Simulation summary

compound & case & functional & remark & result \\
\hline
gas-phase reaction TaO(OiPr)3 → TaO(OiPr)2 + OiPr & - & ωB97M(2)//PBE0-D3(BJ) & not checked against measurements & reaction enthalpy for bond cleavage at 298 K 494.8 kJ/mol \\
gas-phase reaction Pd(allyl)(hfac) → Pd(allyl) + hfac & hfac: hexafluoroacetylacetonato & ωB97M-V//PBE0-D3(BJ) & not checked against measurements; unsure, as CCSD(T) disagrees & reaction enthalpy for bond cleavage at 298 K 405.2 kJ/mol; ΔG$_r$ at 298 K and 1 bar 337 kJ/mol; ΔG$_r$ at 500 K and 1 bar 290 kJ/mol; ΔG$_r$ at 700 K and 1 bar 242 kJ/mol \\
the gas-phase reaction SnCl3(dmae) → SnCl3 + dmae & dmae: 2-dimethylaminoethoxo & r2SCAN-D4//PBE0-D3(BJ) & not checked against measurements & reaction enthalpy for bond cleavage at 298 K 318.1 kJ/mol \\
the gas-phase reaction GaMe2(CH2SiMe3) → GaMe2 + CH2SiMe3 & - & ωB97M(2)//PBE0-D3(BJ) & not checked against measurements & reaction enthalpy for bond cleavage at 298 K 328.5 kJ/mol \\
gas-phase reaction InMe3(SMe2) → InMe3 + Me2S & - & ωB97M-V//PBE0-D3(BJ) & this method missed its lab check & reaction enthalpy for bond cleavage at 298 K 54.0 kJ/mol; ΔG$_r$ at 298 K and 1 bar 10 kJ/mol; ΔG$_r$ at 500 K and 1 bar -22 kJ/mol; ΔG$_r$ at 700 K and 1 bar -52 kJ/mol \\
the gas-phase reaction BMe2(iPr) → BMe2 + iPr & - & ωB97M(2)//PBE0-D3(BJ) & not checked against measurements & reaction enthalpy for bond cleavage at 298 K 407.5 kJ/mol \\
gas-phase reaction GaEt3(AsH3) → GaEt3 + AsH3 & - & ωB97M(2)//PBE0-D3(BJ) & this method missed its lab check & reaction enthalpy for bond cleavage at 298 K 28.1 kJ/mol \\
gas-phase reaction InMe2(CF3) → InMe2 + CF3 & - & ωB97M-V//PBE0-D3(BJ) & not checked against measurements & reaction enthalpy for bond cleavage at 298 K 281.0 kJ/mol; ΔG$_r$ at 298 K and 1 bar 235 kJ/mol; ΔG$_r$ at 500 K and 1 bar 202 kJ/mol; ΔG$_r$ at 700 K and 1 bar 170 kJ/mol \\
gas-phase reaction CCl → C + Cl & - & r2SCAN-D4//PBE0-D3(BJ) & - & reaction enthalpy for bond cleavage at 298 K 419.6 kJ/mol \\
gas-phase reaction WOCl4(NH3) → WOCl4 + NH3 & - & r2SCAN-D4//PBE0-D3(BJ) & this method missed its lab check & reaction enthalpy for bond cleavage at 298 K 88.8 kJ/mol \\
gas-phase reaction Ti(tBu)4 → Ti(tBu)3 + tBu & - & r2SCAN-D4//PBE0-D3(BJ) & - & reaction enthalpy for bond cleavage at 298 K 188.0 kJ/mol \\
gas-phase reaction Mg(dmae)2 → Mg(dmae) + dmae & dmae: 2-dimethylaminoethoxo & CCSD(T)//PBE0-D3(BJ) & not checked against measurements & reaction enthalpy for bond cleavage at 298 K 504.2 kJ/mol \\
gas-phase reaction SiEt(OMe)3 → SiEt(OMe)2 + OMe & - & ωB97M-V//PBE0-D3(BJ) & not checked against measurements & reaction enthalpy for bond cleavage at 298 K 510.6 kJ/mol; ΔG$_r$ at 298 K and 1 bar 457 kJ/mol; ΔG$_r$ at 500 K and 1 bar 419 kJ/mol; ΔG$_r$ at 700 K and 1 bar 381 kJ/mol \\
gas-phase reaction GaF3(PH3) → GaF3 + PH3 & - & r2SCAN-D4//PBE0-D3(BJ) & this method missed its lab check & reaction enthalpy for bond cleavage at 298 K 90.3 kJ/mol \\
gas-phase reaction InH3(PH3) → InH3 + PH3 & - & ωB97M(2)//PBE0-D3(BJ) & this method missed its lab check & reaction enthalpy for bond cleavage at 298 K 41.1 kJ/mol \\
gas-phase reaction SbMe2(SH) → SbMe2 + SH & - & r2SCAN-D4//PBE0-D3(BJ) & not checked against measurements & reaction enthalpy for bond cleavage at 298 K 265.3 kJ/mol \\
gas-phase reaction Si(NH2)(OMe)3 → Si(NH2)(OMe)2 + OMe & - & CCSD(T)//PBE0-D3(BJ) & not checked against measurements & reaction enthalpy for bond cleavage at 298 K 520.5 kJ/mol \\
gas-phase reaction La(OH)3 → La(OH)2 + OH & - & PBE0-D3(BJ) & not checked against measurements & reaction enthalpy for bond cleavage at 298 K 488.2 kJ/mol; ΔS$_{rxn}$ at 298 K and 1 bar 141 J/(mol K) \\
the gas-phase reaction Sc(SiMe3)3 → Sc(SiMe3)2 + SiMe3 & - & r2SCAN-D4//PBE0-D3(BJ) & not checked against measurements & reaction enthalpy for bond cleavage at 298 K 196.0 kJ/mol \\
gas-phase reaction GaMe3(py) → GaMe3 + pyridine & py: pyridine & r2SCAN-D4//PBE0-D3(BJ) & this method missed its lab check & reaction enthalpy for bond cleavage at 298 K 79.7 kJ/mol \\
gas-phase reaction Ti(SiMe3)(NMe2)3 → Ti(NMe2)3 + SiMe3 & - & ωB97M-V//PBE0-D3(BJ) & not checked against measurements & reaction enthalpy for bond cleavage at 298 K 225.5 kJ/mol; ΔG$_r$ at 298 K and 1 bar 168 kJ/mol; ΔG$_r$ at 500 K and 1 bar 128 kJ/mol; ΔG$_r$ at 700 K and 1 bar 89 kJ/mol \\
gas-phase reaction Cu(guan) → Cu + guan & guan: N,N'-diisopropyl-2-dimethylamidoguanidinato & ωB97M(2)//PBE0-D3(BJ) & not checked against measurements & reaction enthalpy for bond cleavage at 298 K 278.7 kJ/mol \\
gas-phase reaction Ti(CF3)(NMe2)3 → Ti(NMe2)3 + CF3 & - & PBE0-D3(BJ) & - & reaction enthalpy for bond cleavage at 298 K 284.6 kJ/mol; ΔS$_{rxn}$ at 298 K and 1 bar 187 J/(mol K) \\
gas-phase reaction TeMe2 → TeMe + Me & - & ωB97M(2)//PBE0-D3(BJ) & spin-orbit coupling is treated only roughly & reaction enthalpy for bond cleavage at 298 K 225.2 kJ/mol \\
gas-phase reaction AlMe2Et → AlMe2 + Et & - & ωB97M-V//PBE0-D3(BJ) & not checked against measurements & reaction enthalpy for bond cleavage at 298 K 330.5 kJ/mol; ΔG$_r$ at 298 K and 1 bar 282 kJ/mol; ΔG$_r$ at 500 K and 1 bar 248 kJ/mol; ΔG$_r$ at 700 K and 1 bar 214 kJ/mol \\
gas-phase reaction Ga(EtCp)3 → Ga(EtCp)2 + EtCp & - & ωB97M(2)//PBE0-D3(BJ) & not checked against measurements & reaction enthalpy for bond cleavage at 298 K 265.3 kJ/mol \\
the gas-phase reaction In(NEtMe) → In + NEtMe & - & ωB97M-V//PBE0-D3(BJ) & not checked against measurements; spin-orbit coupling is treated only roughly & reaction enthalpy for bond cleavage at 298 K 237.9 kJ/mol; ΔG$_r$ at 298 K and 1 bar 199 kJ/mol; ΔG$_r$ at 500 K and 1 bar 173 kJ/mol; ΔG$_r$ at 700 K and 1 bar 147 kJ/mol \\
the gas-phase reaction AlEt3(SMe2) → AlEt3 + Me2S & - & r2SCAN-D4//PBE0-D3(BJ) & this method missed its lab check & reaction enthalpy for bond cleavage at 298 K 76.7 kJ/mol \\
gas-phase reaction TiCl3(SMe) → TiCl3 + SMe & - & CCSD(T)//PBE0-D3(BJ) & not checked against measurements & reaction enthalpy for bond cleavage at 298 K 267.0 kJ/mol \\
gas-phase reaction Mg(NCO)2 → Mg(NCO) + NCO & - & ωB97M(2)//PBE0-D3(BJ) & not checked against measurements & reaction enthalpy for bond cleavage at 298 K 449.9 kJ/mol \\
the gas-phase reaction V(nPr)Cl3 → VCl3 + nPr & - & ωB97M(2)//PBE0-D3(BJ) & - & reaction enthalpy for bond cleavage at 298 K 191.8 kJ/mol \\
the gas-phase reaction HfCl4(py) → HfCl4 + pyridine & py: pyridine & CCSD(T)//PBE0-D3(BJ) & not checked against measurements & reaction enthalpy for bond cleavage at 298 K 98.6 kJ/mol \\